First-principles data

| Formula | Case | Method | Remark | Quadrupole coupling C_Q of ¹⁷O [MHz] |
|---|---|---|---|---|
| am-InGaZnO4 | O atom (bonded to 1 In and 2 Zn; 2.97 Å from the defect) at an O vacancy holding one H (charge -1; as H on metal; the missing O was bonded to 1 In, 1 Ga and 1 Zn; nearest metals In at 1.6 Å, Ga at 1.7 Å, Zn at 2.5 Å, Zn at 2.7 Å and Ga at 3.7 Å) | LAK on r2SCAN geometries | such values missed their lab check; a learned potential made the glass; metals trap two of the electrons, and in HSE06 such forms are almost never as stable as charge +1; the sign means little, as η is near 1 | 4.47 |